Computed values

At the transition-state theory on ωB97M-V//r2SCAN+rVV10 level, the reaction BuCCH → C6H9* + H* (by C-H scission, opening one of the surface's Si-O bonds; BuCCH = 1-hexyne) on a-SiO₂ (4.1 OH/nm²) (10 Pa gas pressure, 1.45 nm² cell) (remark: r2SCAN+rVV10 missed its lab check on sticking probabilities; a higher saddle may lie on the way; one patch of a glass that a learned potential made; the slab has a lower form; with estimated vibrations) shows a log10 of the rate constant from the adsorbed state in s⁻¹ at 250 °C of -10.2.

According to transition-state theory on rev-vdW-DF2//r2SCAN+rVV10, the reaction N-H* + AlMe2(OiPr) → N-AlMe(OiPr)* + CH4 (AlMe2(OiPr) = isopropoxodimethylaluminium) on amorphous Si₃N₄ with 4.3 NH₂ and 4.3 NH per 100 Å² of surface (10 Pa gas pressure, 1.16 nm² cell) (remark: this method missed its lab check on sticking probabilities; its edge-sharing tetrahedra may be unusually reactive; one patch of a glass that a learned potential made; the slab has a lower form; with estimated vibrations) has a log10 of the rate constant from the adsorbed state in s⁻¹ at 250 °C of 1.4.

According to transition-state theory on HSE06-D3(BJ)//r2SCAN+rVV10, the reaction SiMe3(NMe2) → SiMe3* + NMe2* (SiMe3(NMe2) = (dimethylamino)trimethylsilane) on (001)-oriented monoclinic HfO₂ with an aminated surface of 3.8 NH₂ bridges and 3.8 OH bridges per nm² (10 Pa gas pressure, 1.06 nm² cell) (remark: r2SCAN+rVV10 missed its lab check on sticking probabilities; the slab has a lower form; with estimated vibrations) has a log10 of the rate constant from the adsorbed state in s⁻¹ at 250 °C of 0.9.